| Formula | Symmetry | Case | Method | Remark | net μ_spin per cell [μ_B] | max. atomic spin moment m_s [μ_B] |
|---|---|---|---|---|---|---|
| NbNi3Se4 | P-43m | Cu substituting for Ni, 1 in 12 | r2SCAN+rVV10 | - | 11 | 0.795 |
| BaAgBiS3 | P21/m | neutral barium antisite on the bismuth site, 24-atom simulation cell | r²SCAN | doubtful | 0.319 | 0.056 |
| tetragonal BaO2 | I4/mmm | Sc substituting for Ba, 12.5% Sc | rVV10 | - | 0.999 | 0.509 |
| FeSi-type RuGe | - | chlorine-on-germanium substitution, dopant: Cl, 6.25% | r²SCAN | doubtful | 1 | 0.231 |
| Sr2MnGe2OS6 | P-421m | chlorine-on-oxygen substitution, on 1 of 4 sublattice sites | DSH | not the ground state | 19 | 4.547 |
| LiNbO3-type LiTaO3 | - | bismuth-on-lithium substitution, dopant: Bi, 12.5% | BEEF-vdW | doubtful: the moment doesn't fit the electron count, so bands are partly filled on this k-mesh | 0.665 | 0.087 |
| Mg3MoN4 | Pmn21 | gallium-on-magnesium substitution (site 1 of 2), on 1 of 12 sublattice sites | mBJ | doubtful: the run may have ended in a false, metastable or unconverged electronic or spin state | 0.048 | 0.056 |
| YScAs2O8 | I-4m2 | neutral H interstitial, 36-atom cell | GGA-PBEsol | - | 1 | 0.196 |
| β-V2O5 | P21/m | Se substituting for V (4-fold site), 1 in 8 | MGGAC | - | 0.991 | 0.229 |
| RbCN5O2 | P1 | barium-on-rubidium substitution, on 1 of 4 sublattice sites | TASK | - | 0.998 | 0.242 |
| Ba3Ti2MnO9 | P-3m1 | neutral manganese antisite on the titanium site, 45-atom simulation cell | r2SCAN+rVV10 | - | 12 | 2.555 |
| BaSe3 | Cmcm | P substituting for Se (5-fold site), 1 in 24 | r²SCAN | - | 1 | 0.314 |
| PdCuGaO4 | Imma | neutral copper antisite on the palladium site, 28-atom simulation cell | r2SCAN+D3(BJ)-ATM | - | 3 | 0.826 |
| CrHfCN | P3m1 | neutral vacancy on the hafnium sublattice (next to 6 N), 48-atom simulation cell | HSE03 | - | 31.96 | 2.639 |
| 1T-TiTe2 | P-3m1 | chromium-on-titanium substitution, on 1 of 9 sublattice sites | HSE | - | 2.62 | 3.184 |
| Mn2GeBr6 | C2/m | copper-on-manganese substitution, on 1 of 8 sublattice sites | HLE16 | - | 35.95 | 4.637 |